Computed values

| Formula | Symmetry | System | Functional | Remark | Result |
|---|---|---|---|---|---|
| Al8Fe4Hf | #139 | substitutional Mn impurity at the Fe site, 25% Mn substitution | GGA-PBEsol | - | density of states within about 0.4 eV of the Fermi level 0.608 states/eV per atom; spin polarisation near the Fermi level -12.17 %; net spin moment of the cell 5.043 μB; largest spin moment on one atom 1.583 μB |
| CuTa5W4(110) slab | #123 | 6.8-Å-thick slab | GGA-PBEsol | - | work function 4.89 eV |
| Br2Cl4PdTl2 | #139 | - | SevenNet-l3i5 (machine-learned potential) | - | volume 28.9 Å³/atom |
| LiNbO3-type LiO3Re(11-20) slab | - | 7.6-Å-thick slab | HSE | - | work function 4.68 eV |
| O3Rb(010) slab | #14 | 14.1-Å-thick slab | GGA-PBEsol | - | mean distance to the nearest neighbour 1.723 Å; distance between the film's outermost nuclei 12.50 Å; shortest distance between two atoms 1.318 Å |
| AsNi2PPd2 | #99 | - | GGA-PBEsol | - | lattice constant a 3.611 Å; lattice constant c 6.053 Å; density 9.177 g/cm³; mean distance to the nearest neighbour 2.305 Å; mean distance from Pd to its nearest neighbour 2.360 Å |
| Al5InN8Sc2 | #6 | neutral vacancy on the N sublattice (site 5 of 8), supercell size: 32 atoms, reference: pure elements | r2SCAN+D3(BJ)-ATM | doubtful: it includes the strain energy of another functional's geometry | formation energy 2.94 eV |
| Au2BaSbSn | #119 | neutral vacancy on the Sb sublattice, 25 atoms per supercell | r²SCAN | - | density of states within about 0.4 eV of the Fermi level 0.442 states/eV per atom |